Calculated properties

1. a single Cu adatom at a B step (with a triangular microfacet), with Ge in every second site of its edge, of Cu(111): transition-state theory on RPBE with r²SCAN+rVV10's prefactor (remark: the same calculation in r2SCAN+rVV10 missed its lab check on barriers; the added element's arrangement is assumed) per-path rate constant for hopping along the foot of the step at 25 °C 4e+06 s⁻¹, per-path rate constant for hopping along the foot of the step at 100 °C 5.8e+07 s⁻¹, per-path rate constant for hopping along the foot of the step at 250 °C 1.2e+09 s⁻¹, per-path rate constant for hopping along the foot of the step at 400 °C 6.8e+09 s⁻¹
2. SiH2/Ir(211) adsorption system: rev-vdW-DF2 (remark: some starts fell apart, so it may be short-lived) shortest interfacial Si–Ir bond, adsorbate Si to surface Ir 2.39 Å, d_Si–H of the adsorbed species 1.50 Å
3. reaction Ru(cod)(CO)3(g) + 8 HCOOH(g) → Ru(s) + 19 CO(g) + 14 H2(g), cod: 1,5-cyclooctadiene: ωB97M-V with measured sublimation enthalpies (remark: this method missed its lab check) ΔH_r at 298 K 13.88 eV
4. initially clean MgO(100) with 8.5 adsorbed HBr molecules per nm², 1.41 nm² cell: r²SCAN+rVV10 (remark: a rebuilt layer, which a real surface needn't reach) mean net atomic charge (Bader) of added H with 1 O neighbors 0.58 e, average H–O distance for added H with 1 bonded O neighbours 0.972 Å